| compound | system | functional | remark | result |
|---|---|---|---|---|
| substrate-free ZrO2 film with a thickness of 8 cation layers, cut parallel to the (111) plane of the polar Pca21 crystal | polar axis: c, adsorbates: none | LDA on r2SCAN+rVV10 geometries | not checked against measurements | energy of the crystal that it was cut from relative to the bulk monoclinic (P21/c) phase 40.1 meV per cation; vacuum level at the polarization's positive face minus that at its negative face -2.33 eV |
| unsupported 6-cation-layer HfO2 (100) slab cleaved from the tetragonal P42/nmc phase | indexing cell: 3.6 × 3.6 × 5.2 Å, adsorbates: none | LDA on r2SCAN+rVV10 geometries | not checked against measurements | energy of the crystal that it was cut from relative to the bulk monoclinic (P21/c) phase 114.6 meV per cation |
| unsupported 8-cation-layer Hf0.5Zr0.5O2 (112) slab cleaved from the tetragonal P42/nmc phase | indexed using lattice parameters 3.6, 3.6 and 5.2 Å, alternating planes of hafnium and zirconium, uptake of 3 HF per 37 Å² cell on each face | LDA on r2SCAN+rVV10 geometries | not checked against measurements | energy of the crystal that it was cut from relative to the bulk monoclinic (P21/c) phase 84.7 meV per cation |